DFT results

Formula & Case & Theory & Remark & Electronic energy change of the reaction, ΔE [eV] & Free energy change of the reaction at 200 °C, 1 bar of each gas [eV] & Free energy change of the reaction at 300 °C, 1 bar of each gas [eV] & Free energy change of the reaction at 400 °C, 1 bar of each gas [eV] \\
\hline
MoSi$_{2}$(s) formation via MoBr$_{4}$(g) + 8 SiH$_{3}$Cl(g) → MoSi$_{2}$(s) + 2 SiBr$_{2}$(g) + 4 SiCl$_{2}$(g) + 12 H$_{2}$(g) & - & RPBE//rev-vdW-DF2 & this method missed its lab check, putting depositions too far uphill & 4.50 & -1.23 & -2.29 & -3.36 \\
reaction RhCl(PF3)2(g) → Rh(s) + 2 PF3(g) + 1/2 Cl2(g) & - & optB88-vdW//rev-vdW-DF2 & this method missed its lab check, putting depositions too far uphill & 0.77 & -0.35 & -0.56 & -0.76 \\
reaction Ru(chd)(CO)3(g) + 6 Al(C2H5)3(g) → RuAl6(s) + C6H6(g) + 9 C2H4(g) + 9 C2H6(g) + 3 CO(g) + H2(g) & chd: 1,3-cyclohexadiene & RPBE//rev-vdW-DF2 & this method missed its lab check, putting depositions too far uphill & -0.57 & -10.91 & -12.89 & -14.82 \\
the reaction TiCl4(g) + 2 SiCl4(g) + 6 H2(g) → TiSi2(s) + 12 HCl(g) & - & rev-vdW-DF2 & this method missed its lab check, putting depositions too far uphill & 9.03 & 6.76 & 6.29 & 5.81 \\